Calculated properties

As2 Ni1 Tm2 (P6₃/mmc, No. 194) / r2SCAN / formation enthalpy: -1.40 eV/atom
Au1 O2 Rb1 (Cmcm, No. 63) / r2SCAN / formation enthalpy: -0.89 eV/atom